First-principles data

With DFT-HSE06, we obtain for a Co5Nb(100) slab (space group Cmmm) (3.6 Å film) a net spin moment of 1.30 μB/atom.

With DFT-HSE06, we obtain for the (001) surface of AmI2 (space group P21/c) (15.2 Å film) a net spin moment of 2.33 μB/atom.

Calculations on Mn2TiO6 (space group P-31m) with GAM (remark: not the ground state) yield a net spin moment of 0.67 μB/atom.

Calculations on Os2FeZrB2 (space group Cmmm) with WC yield a net spin moment of 0.22 μB/atom.

With DFT-PBEsol, we obtain for Cu8Y3PrP8 (space group I4mm) a net spin moment of 0.11 μB/atom.

Calculations on a (100) slab of Ni7Pd5 (about 12 Å thick ({10-12} on the underlying hexagonal axes)) with DFT-PBEsol yield a net spin moment of 0.56 μB/atom.

With DFT-PBEsol, we obtain for a RhCrAs(10-10) slab (space group P-62m) (11.1 Å film) (remark: not the ground state) a net spin moment of 1.15 μB/atom.

With DFT-r2SCAN, we obtain for a (10-10) slab of CuCoRu (about 9 Å thick, with Pt for the outermost Cu) a net spin moment of 0.83 μB/atom.

With DFT (LDA), we obtain for a Rb2P2MnS6(010) slab (space group P2_1/c) (12.2 Å film) a net spin moment of 0.45 μB/atom.

Calculations on a (100) slab of AgNiO2 (silver nickel oxide) (about 10 Å thick (on the ordered crystal's own axes), with S for the outermost O) with DFT-PBEsol yield a net spin moment of 0.09 μB/atom.

Calculations on HfVO4 (space group I41md) with TPSS yield a net spin moment of 0.17 μB/atom.

Calculations on a Rh3Cr(111) slab (space group Pm-3m) (8.6 Å film) with DFT-r2SCAN yield a net spin moment of 0.62 μB/atom.

Calculations on MnPbAgLiCl6 (space group R3) with r2SCAN+rVV10 yield a net spin moment of 0.50 μB/atom.

Calculations on the (11-20) surface of Pt3Ni4 (space group R-3m) (5.3 Å film) with DFT-r2SCAN yield a net spin moment of 0.58 μB/atom.

Calculations on Ni2Ge3O8 (space group C2/m) with DFT-HSE06 yield a net spin moment of 0.31 μB/atom.

Calculations on a ZnPt2Rh(10-10) slab (space group R-3m) (7.9 Å film) with DFT-r2SCAN (remark: doubtful) yield a net spin moment of 0.28 μB/atom.

Calculations on a Ru3Cu2O8(100) slab (space group C2/m) (14.1 Å film) with DFT (LDA) yield a net spin moment of 0.08 μB/atom.

With SOGGA, we obtain for an AlCoGe(100) slab (space group P4/nmm) (7.8 Å film) a net spin moment of 0.00 μB/atom.

With DFT-HSE06, we obtain for IrLi2Na2O4 (space group C2/m) a net spin moment of 0.11 μB/atom.

With DFT-HSE06, we obtain for Nb2YGdO8 (space group I-4m2) a net spin moment of 0.58 μB/atom.

With DFT-PBEsol, we obtain for an Al3Rh2Fe(101) slab (space group P4/mmm) (8.3 Å film) a net spin moment of 0.16 μB/atom.

Calculations on an ε-Fe3Ge(10-10) slab (4.4 Å film) with DFT-r2SCAN yield a net spin moment of 1.91 μB/atom.

With r2SCAN+D3(BJ), we obtain for an In2IrO6(001) slab (space group P4_2/mnm) (14.7 Å film) a net spin moment of 0.26 μB/atom.

Calculations on CrIr6Pd (space group P4/mmm) with DFT-PBEsol (remark: doubtful) yield a net spin moment of 0.04 μB/atom.